At the r2SCAN with semicore states level, an O atom (bonded to 4 Zn at 1.94 to 2.01 Å) in amorphous Ga-Zn oxide (Ga:Zn = 1:5) (defect-free, quenched sample 6) (remark: such values missed their lab check; a learned potential made the glass) shows a ¹⁷O quadrupolar coupling constant C_Q of -1.88 MHz.

According to harmonic transition-state theory on optB88-vdW//rev-vdW-DF2, the surface reaction Al(C2H5)2(ads) + RuF5(ads) → Al(C2H5)2F(ads) + RuF4(ads) on Al/Ru-terminated RuAl(110) (remark: the same calculation in rev-vdW-DF2 missed its lab check on barriers; no saddle was found on the path; further bonds break past the saddle) has a log10 of the reverse rate constant in s⁻¹ at 300 °C, per site at unit coverages of -0.6.

At the TASK on r2SCAN geometries level, InN (space group P6_3mc) doped with 4.5×10²⁰ cm⁻³ of Se replacing 1.39% of the N atoms (neutral dopants arranged periodically, fixed undoped r2SCAN cell, without spin-orbit interaction) (remark: not checked against measurements) shows a Fermi level relative to the conduction band minimum of the undoped host at the same electron concentration with a jellium background of 1.181 eV.

According to rev-vdW-DF2, SiH3SiH2 adsorbed on Si-terminated Mo3Si(110) precovered with 8.9 Si per nm² (1.35 nm² cell) (remark: this method missed its lab check on clean surfaces) has a formation energy with SiH4(g) and H2(g) as reference states of -0.87 eV.

According to optB88-vdW//rev-vdW-DF2, the reaction SiH2Cl2* → SiHCl2* + H* on Ru/Si-terminated CsCl-type RuSi(110) precovered with 16.5 Ru per nm² (0.97 nm² cell) (remark: the same calculation in rev-vdW-DF2 missed its lab check on clean surfaces' barriers; the surface itself rearranges; the program warned about an electronic state; an adsorbed state may be short-lived; no saddle was found on the path; further bonds break past the saddle) has a height of the proposed path's energy maximum above the individually adsorbed products of 2.04 eV.

At the r2SCAN+rVV10 level, a lone Y ad-atom directly on TiN(100), with no layer in between (remark: this method missed its lab check on metal adatoms; the program warned about an electronic state) shows an energy of adsorption from the free atom (negative for stable adsorption) of -2.946 eV.

According to HISS, amorphous Ga_1Sn_1O_x (remark: a learned potential made the glass; larger cells give narrower gaps) has a calculated Eg with tail states of 3.63 eV.

At the r2SCAN on r2SCAN+rVV10 geometries level, a surface Ga atom (bonded to 4 O, and to N of the adsorbate; 0.9 Å below the adsorbate-free surface's top heavy atom) beside the adsorbed product of the step O-W(NtBu)2(NMe2)* + H2O → O-W(NtBu)2(OH)* + HNMe2 (earlier: W(NtBu)2(NMe2)2 binds at O-H and loses NMe2 as HNMe2) on amorphous InGaZnO4 with 6.9 OH per nm² (coverage 0.86 per nm²) (remark: one small patch, and a learned potential made the glass; the surface is metastable, as it has a lower form; the product may have lower forms) shows a ground-state Bader charge of Ga of 1.88 e and a Bader charge on Ga in the core-hole state, including the charge of the hole of 2.23 e.